formula, case, functional, remark, result
complex of one oxygen vacancy and 2 hydrogen atoms near the m-HfO2(001)/a-SiO2 interface, "defect depth 0.5 Å from interface 2, host m-HfO2", HSE06, one site in one model; includes a wider rearrangement of the stack; a nearby site is lower; a lower state of another sort isn't counted; not checked against measurements, binding energy (positive if bound) relative to 2 separate atoms of interstitial H 3.2 Å into the amorphous SiO2 (Fermi level at mid-gap of monoclinic HfO2) -0.33 eV
H loss from Ta(NH3)F* to give Ta(NH2)F* and H* on the N-terminated (10-11) facet of epsilon-TaN, -, harmonic transition-state theory on optB88-vdW//rev-vdW-DF2, the same calculation in rev-vdW-DF2 missed its lab check on barriers, "log10 of the forward rate coefficient in s⁻¹ at 200 °C 7.2; log10 of the forward rate coefficient in s⁻¹ at 300 °C 8.1; log10 of the forward rate coefficient in s⁻¹ at 400 °C 8.7; log10 of the reverse rate coefficient in s⁻¹ per surface site at 300 °C, for unit coverages of the reacting species -5.9"
corundum-type gallium oxide, "Ta-on-Ga substitution (TaGa), defects of charge +2 at 1×10²⁰ cm⁻³, no scattering by free electrons or holes, mean over crystal directions", r2SCAN + T-matrix and Boltzmann transport, this method missed its lab check on dopants that give free carriers; the defect's scattering is probably a little low, suppression of the phonon thermal conductivity at 300 K 20 %; added lattice thermal resistivity Δ(1/κ_L) at 300 K 15 m K/kW
gas-phase proton-transfer reaction GaF3 + HI → GaF2I + HF, -, PBE0-D3(BJ)//ωB97X-D3(BJ), -, H(products) − H(reactants) at 298 K -56.0 kJ mol⁻¹